low-density a-InGaZnO4 model with ρ = 5.53 g·cm⁻³, O atom (bonded to 1 In, 1 Ga and 1 Zn; 3.75 Å from the defect) at interstitial H (charge +1; as a hydroxyl; nearest metals Ga at 2.3 Å, Zn at 2.6 Å, Zn at 2.9 Å, Zn at 3.6 Å and Zn at 3.6 Å) by LAK on r²SCAN geometries (remark: such values missed their lab check; a learned potential made the glass; includes a lasting rearrangement of the glass) -> oxygen-17 quadrupolar coupling C_Q 4.24 MHz